interface between largely disordered Zr$_3$Ni and a-ZrO$_2$, with 7 interfacial O atoms per nm² by r²SCAN with HSE06 band edges (remark: a learned potential made the glass; doubtful) -> Schottky barrier Φ$_p$ 4.344 eV
a-Ba$_{0.7}$Ta$_{0.3}$O$_{1.45}$ deposited on 4H-SiC by r²SCAN with hybrid band edges (remark: a learned potential made the glass) -> hole tunneling barrier 2.017 eV